DFT results

P-62m TaN(10-10) on Pm-3m FeCo(110)
functional: r2SCAN+rVV10
minimum distance across the interface d$_{min}$: 1.92 Å

Hf (10$\bar{1}$0) (P6$_3$/mmc) grown on BaS (100) (Fm$\bar{3}$m)
functional: r2SCAN+rVV10
minimum distance across the interface d$_{min}$: 2.68 Å
dipole potential step across the interface: 1.93 eV

PtSe$_2$ (0001) (P$\bar{3}$m1) grown on Ca$_3$AsN (110) (Pnma)
functional: r2SCAN+rVV10
minimum distance across the interface d$_{min}$: 2.46 Å
dipole potential step across the interface: 2.52 eV

Cu (111) (Fm$\bar{3}$m) grown on NaLuS$_2$ (0001) (R$\bar{3}$m)
functional: r2SCAN+rVV10
minimum distance across the interface d$_{min}$: 2.69 Å
dipole potential step across the interface: 1.81 eV

P6/mmm TiB2(10-12) on I-4 Cu2ZnGeTe4(001)
functional: r2SCAN+rVV10
minimum distance across the interface d$_{min}$: 2.02 Å
dipole potential step across the interface: -1.81 eV

LaSn$_3$ (111) (Pm$\bar{3}$m) grown on ZnO (0001)A (P6$_3$mc)
functional: r2SCAN+rVV10
minimum distance across the interface d$_{min}$: 2.33 Å
dipole potential step across the interface: 0.250 eV

AlTi$_4$N$_3$ (0001) (P6$_3$/mmc) grown on Sb$_2$Te$_2$Se (0001) (R$\bar{3}$m), coincidence cell 2
functional: r2SCAN+rVV10
minimum distance across the interface d$_{min}$: 2.64 Å
dipole potential step across the interface: 0.539 eV

Ti$_3$Al (10$\bar{1}$0) (P6$_3$/mmc) grown on TaN (11$\bar{2}$0) (P$\bar{6}$2m)
functional: r2SCAN+rVV10
minimum distance across the interface d$_{min}$: 2.02 Å